With DFT-r2SCAN, we obtain for Ta4CoNi (space group Cmme) (superlattice, 1/1 stacking) a R at 589 nm of 57.95 % and a real part of the complex refractive index at 193 nm of 1.730. Calculations on Nb2Fe (space group I4/mmm) with DFT-PBEsol yield a cell volume per atom of 15.2 A^3/atom. With DFT-PBEsol, we obtain for HfSc2Cu (space group P4/mmm) an electronic DOS in a window of about ±0.4 eV centered on the Fermi energy of 1.109 states/eV per atom. With PET-OMAD-S (machine-learned potential), we obtain for BaSrMg2Si2 (space group P4mm) a cell volume per atom of 26.3 A^3/atom. With DFT-HSE06, we obtain for Y2NiRh (space group Pmma) (1 + 1 superlattice) an electronic DOS in a window of about ±0.4 eV centered on the Fermi energy of 0.420 states/eV per atom. Calculations on FePtCo2Mn4Pd4 (space group P1) (superlattice, 2/2 stacking) with MACE-MPA-0 (machine-learned potential) (remark: not the ground state) yield an isotropic shear modulus μ (Hill approximation) of 51.98 GPa, a Hill-averaged Young's modulus of 137.5 GPa, a highest Γ-point phonon frequency of the simulation cell of 236.0 cm-1, a Poisson's ratio (Voigt–Reuss–Hill average) of 0.322, a polycrystalline longitudinal sound velocity of 4.484 km s⁻¹ and a polycrystalline transverse sound velocity of 2.296 km s⁻¹. With rev-vdW-DF2, we obtain for NbSeS (space group R3m) (superlattice, 1/1 stacking) a compression modulus of 50 GPa. Calculations on TaNbCr2C2 (space group P3m1) with PET-OMat-S (machine-learned potential) yield a ΔE_f of -0.25 eV atom⁻¹. Calculations on Ce2NiZn3 (space group Pmm2) with PET-OMat-S (machine-learned potential) yield a ΔE_f of -0.32 eV atom⁻¹. Calculations on Ti4AlGaO2 (space group P-6m2) (superlattice, 1/1 stacking) with DFT-PBEsol yield a cell volume per atom of 12.6 A^3/atom. Calculations on Ti2Al3Pt3 (space group R-3m) (1 + 1 superlattice) with DFT-r2SCAN yield a ΔE_f of -0.81 eV atom⁻¹. Calculations on MgAlGaSe4 (space group P222) (superlattice, 1/1 stacking) with DFT-r2SCAN yield a ΔE_f of -1.03 eV atom⁻¹. Calculations on HfZrFeNi (space group Amm2) with r²SCAN+rVV10 yield an electronic DOS in a window of about ±0.4 eV centered on the Fermi energy of 0.811 states/eV per atom. Calculations on a sheet of Ga2TeSe (two layers, parallel, Se over a hollow) with DFT-r2SCAN (remark: doubtful) yield a valence band maximum below the vacuum level of 5.02 eV. With PET-OMat-S (machine-learned potential), we obtain for Fe2RbSe2 (space group I4/mmm) a compression modulus of 22 GPa. With SevenNet-0 (machine-learned potential), we obtain for CaRu2Ni3 (space group P6/mmm) a ΔE_f of 0.07 eV atom⁻¹.